Simulation summary

1. step HCOOH* → HCO* + OH* on the (321) surface of molybdenum precovered with 2.4 (Cp) per nm², surface cell area 1.67 nm²: harmonic transition-state theory on r²SCAN+rVV10//rev-vdW-DF2 (remark: the same calculation in rev-vdW-DF2 missed its lab check on clean surfaces' barriers; the layer has a lower arrangement that the search missed) 200 °C forward rate constant, log10(k/s⁻¹) 11.6, 300 °C forward rate constant, log10(k/s⁻¹) 11.9, 400 °C forward rate constant, log10(k/s⁻¹) 12.1
2. cyclo[CH(SiI)CHCHCHCH]* dissociating to (Cp)* + SiI* on the silicon/titanium-terminated C54-TiSi2(131) surface (axes a < b < c): harmonic transition-state theory on RPBE//rev-vdW-DF2 200 °C forward rate constant, log10(k/s⁻¹) 5.4, 300 °C forward rate constant, log10(k/s⁻¹) 6.9, 400 °C forward rate constant, log10(k/s⁻¹) 7.9, log10 of the reverse rate coefficient in s⁻¹ per surface site at 300 °C, for unit coverages of the reacting species -7.5
3. CH3CH2OH(ads) → CH3CHOH(ads) + H(ads) on Ir(111) at a CO precoverage of 7.8 nm⁻², surface cell area 1.03 nm²: harmonic transition-state theory on RPBE//rev-vdW-DF2 (remark: the layer rearranges into a higher form than its reference, and a lower one may exist; the reactant is unbound in this method, so this means little) 200 °C forward rate constant, log10(k/s⁻¹) -1.4, 300 °C forward rate constant, log10(k/s⁻¹) 1.0, 400 °C forward rate constant, log10(k/s⁻¹) 2.7
4. Hf(NH3)F3* → Hf(NH2)F3* + H* on Hf/N-terminated HfN(100): harmonic transition-state theory on rev-vdW-DF2 (remark: this method missed its lab check on barriers; the barrier may be too low, as DFT didn't follow the whole path) 200 °C forward rate constant, log10(k/s⁻¹) 12.3, 300 °C forward rate constant, log10(k/s⁻¹) 12.3, 400 °C forward rate constant, log10(k/s⁻¹) 12.3, log10 of the reverse rate coefficient in s⁻¹ per surface site at 300 °C, for unit coverages of the reacting species -0.9
5. reaction CoO(iPr-amd)* → Co(iPr-amd)* + O* on Co(0001), iPr-amd: N,N'-diisopropylacetamidinate: harmonic transition-state theory on r²SCAN+rVV10//rev-vdW-DF2 (remark: the same calculation in rev-vdW-DF2 missed its lab check on barriers; the barrier may be far too high, as the path may not begin at the reactant's lowest pose) 200 °C forward rate constant, log10(k/s⁻¹) 5.5, 300 °C forward rate constant, log10(k/s⁻¹) 7.0, 400 °C forward rate constant, log10(k/s⁻¹) 8.0, log10 of the reverse rate coefficient in s⁻¹ per surface site at 300 °C, for unit coverages of the reacting species 11.5
6. Rh(acac)2* + O* → Rh(acac)* + CH3C(O)2CHC(CH3)O* on Rh(100), acac: acetylacetonate: harmonic transition-state theory on rev-vdW-DF2 (remark: this method missed its lab check on barriers; the barrier may be too low, as DFT didn't follow the whole path; DFT didn't follow the whole path) log10 k_fwd (s⁻¹ per site, unit coverages) at 200 °C -5.5, log10 k_fwd (s⁻¹ per site, unit coverages) at 300 °C -2.0, log10 k_fwd (s⁻¹ per site, unit coverages) at 400 °C 0.5, log10 of the reverse rate coefficient in s⁻¹ per surface site at 300 °C, for unit coverages of the reacting species 2.0
7. the reaction AlCl* → Al* + Cl* on Al/Ru-terminated RuAl(110): harmonic transition-state theory on r²SCAN+rVV10//rev-vdW-DF2 (remark: the same calculation in rev-vdW-DF2 missed its lab check on barriers; the slab's lower magnetic state isn't used) 200 °C forward rate constant, log10(k/s⁻¹) 4.3, 300 °C forward rate constant, log10(k/s⁻¹) 5.7, 400 °C forward rate constant, log10(k/s⁻¹) 6.7, log10 of the reverse rate coefficient in s⁻¹ per surface site at 300 °C, for unit coverages of the reacting species 9.4, reactive sticking coefficient at 300 °C (log10) 0.0
8. CH3CH(CH3)NCCH2* dissociation to CH3C(CH3)NCCH2* and H* on NiSi(010) with mixed Ni/Si termination (indexed with b < a < c): harmonic transition-state theory on rev-vdW-DF2 (remark: this method missed its lab check on barriers) 200 °C forward rate constant, log10(k/s⁻¹) 4.3, 300 °C forward rate constant, log10(k/s⁻¹) 5.7, 400 °C forward rate constant, log10(k/s⁻¹) 6.7, log10 of the reverse rate coefficient in s⁻¹ per surface site at 300 °C, for unit coverages of the reacting species 6.5, reactive sticking coefficient at 300 °C (log10) 0.0
9. surface reaction AlClI* → AlCl* + I* over θ-CuAl2(101) (Al/Cu termination): harmonic transition-state theory on RPBE//rev-vdW-DF2 200 °C forward rate constant, log10(k/s⁻¹) 9.3, 300 °C forward rate constant, log10(k/s⁻¹) 9.9, 400 °C forward rate constant, log10(k/s⁻¹) 10.3, log10 of the reverse rate coefficient in s⁻¹ per surface site at 300 °C, for unit coverages of the reacting species 7.3
10. the reaction Co(tmeda)Cl2* → Co(CH3N(CH2)CH2CH2N(CH3)CH3)Cl2* + H* on Co/Si-terminated CoSi2(110), tmeda: tetramethylethylenediamine: harmonic transition-state theory on rev-vdW-DF2 (remark: this method missed its lab check on barriers) 200 °C forward rate constant, log10(k/s⁻¹) 1.2, 300 °C forward rate constant, log10(k/s⁻¹) 3.2, 400 °C forward rate constant, log10(k/s⁻¹) 4.6, log10 of the reverse rate coefficient in s⁻¹ per surface site at 300 °C, for unit coverages of the reacting species -1.1, reactive sticking coefficient at 300 °C (log10) 0.0
11. cleavage of bromine from surface-bound MoBr2, with MoBr and Br both staying adsorbed, on Mo5Si3(110) terminated by silicon: harmonic transition-state theory on RPBE//rev-vdW-DF2 200 °C forward rate constant, log10(k/s⁻¹) 0.9, 300 °C forward rate constant, log10(k/s⁻¹) 3.0, 400 °C forward rate constant, log10(k/s⁻¹) 4.4, log10 of the reverse rate coefficient in s⁻¹ per surface site at 300 °C, for unit coverages of the reacting species 6.2
12. surface step SiH2Cl2* → SiHCl2* + H* on the Ni termination of δ-Ni2Si(100) (cell axes b < a < c) covered beforehand with 2.9 PF3 per nm², surface cell area 1.05 nm²: harmonic transition-state theory on r²SCAN+rVV10//rev-vdW-DF2 (remark: the same calculation in rev-vdW-DF2 missed its lab check on clean surfaces' barriers; the layer rearranges into a higher form than its reference, and a lower one may exist; it may split as it lands) 200 °C forward rate constant, log10(k/s⁻¹) 12.8, 300 °C forward rate constant, log10(k/s⁻¹) 12.9, 400 °C forward rate constant, log10(k/s⁻¹) 12.9
13. reaction Sc(N(CH3)2)3* → Sc(N(CH3)2)2* + N(CH3)2* on Al/Sc-terminated Al3Sc(111) precovered with 6.9 CH3 per nm², surface cell area 2.03 nm²: harmonic transition-state theory on r²SCAN+rVV10//rev-vdW-DF2 (remark: the same calculation in rev-vdW-DF2 missed its lab check on clean surfaces' barriers; getting through the layer probably has a higher barrier; may be too fast, as any rise to the separated fragments isn't counted) 200 °C forward rate constant, log10(k/s⁻¹) 2.8, 300 °C forward rate constant, log10(k/s⁻¹) 4.1, 400 °C forward rate constant, log10(k/s⁻¹) 5.0, log10 of the reactive sticking coefficient at 300 °C, neglecting site blocking by the layer -2.7
14. elementary step Si2Cl6* → SiCl2SiCl3* + Cl* on tetragonal MoSi2(112) (Si termination) with (CH3)3CN pre-adsorbed at 2.4 per nm², surface cell area 1.65 nm²: harmonic transition-state theory on optB88-vdW//rev-vdW-DF2 (remark: the same calculation in rev-vdW-DF2 missed its lab check on clean surfaces' barriers; the barrier may be too low, as DFT didn't follow the whole path; may be too fast, as any rise to the separated fragments isn't counted) 200 °C forward rate constant, log10(k/s⁻¹) 7.1, 300 °C forward rate constant, log10(k/s⁻¹) 8.1, 400 °C forward rate constant, log10(k/s⁻¹) 8.9, log10 of the reactive sticking coefficient at 300 °C, neglecting site blocking by the layer -2.8
15. reaction Ru(Me-amd)2(CO)2* → Ru(CH3NC(CH3)NCH2)(Me-amd)(CO)2* + H* on Ru(10-15) precovered with 10.6 B per nm², 1.69 nm² cell, Me-amd: N,N'-dimethylacetamidinate: harmonic transition-state theory on r²SCAN+rVV10//rev-vdW-DF2 (remark: the same calculation in rev-vdW-DF2 missed its lab check on clean surfaces' barriers; the surface itself rearranges; a bond is so stretched that an adsorbate may be little more than its pieces; the barrier may be far too high, as the path may not begin at the reactant's lowest pose; the search may have missed a lower arrangement of the layer; may be too fast, as any rise to the separated fragments isn't counted) 200 °C forward rate constant, log10(k/s⁻¹) 5.7, 300 °C forward rate constant, log10(k/s⁻¹) 6.8, 400 °C forward rate constant, log10(k/s⁻¹) 7.6
16. reaction SiH3CH3* → SiH2CH3* + H* on Si-terminated PtSi(011) (axes b < a < c) precovered with 3.8 CH2CHCH2 per nm², surface cell area 1.58 nm²: harmonic transition-state theory on rev-vdW-DF2 (remark: this method missed its lab check on clean surfaces' barriers) 200 °C forward rate constant, log10(k/s⁻¹) 1.9, 300 °C forward rate constant, log10(k/s⁻¹) 3.5, 400 °C forward rate constant, log10(k/s⁻¹) 4.7, log10 of the reverse rate coefficient in s⁻¹ per surface site at 300 °C, for unit coverages of the reacting species 1.6, log10 of the reactive sticking coefficient at 300 °C, neglecting site blocking by the layer -8.7